Task: estimate the HSE06 result for a N self-interstitial in c-BN (charge 0, spin 1/2, about D2 symmetry, nucleus: B with 4 N at 1.56 to 1.58 Å, 2.87 Å from the atom with the most spin, mean of 4 alike) (remark: in a test radical the isotropic part was over 25% off the all-electron value).
Answer: principal ¹¹B hyperfine value (smallest in size) -1.03 MHz, principal ¹¹B hyperfine value (middle in size) 1.06 MHz, principal ¹¹B hyperfine value (largest in size) -1.13 MHz and core-polarization part of the isotropic ¹¹B hyperfine coupling 0.02 MHz